Computed values

| Compound | Symmetry | Case | Method | Remark | Result |
|---|---|---|---|---|---|
| w-Ga₀.₇₅Sc₀.₂₅N:In with In at 16.7% of cation sites | - | zero external stress, random alloy modelled by one Ga₂₈Sc₁₂In₈N₄₈ SQS | r2SCAN+rVV10 | - | mass per unit volume 5.584 g/cm3; effective polar phonon frequency for E ⊥ c 525 cm⁻¹; effective frequency of polar phonons polarized along c 471 cm⁻¹ |
| wurtzite GaN | P63mc | Cr on Ga's site, net spin 3 μB at charge 0 and 4 μB at charge -1 | HSE06 + one-dimensional multiphonon theory | such values missed their lab check badly, and real capture can be far faster | electron capture cross section by direct multiphonon emission at 300 K for the defect in charge state 0 1.4e-17 cm²; electron capture cross section by direct multiphonon emission at 150 K for the defect in charge state 0 1.1e-17 cm²; electron capture cross section by direct multiphonon emission at 450 K for the defect in charge state 0 1.9e-17 cm²; electron trapping coefficient at 300 K via direct multiphonon emission, trap charge state 0 prior to capture 3.7e-10 cm³/s; apparent activation energy for thermally activated electron capture, from σ_n(T) near 300 K, capture at charge 0 0.02 eV |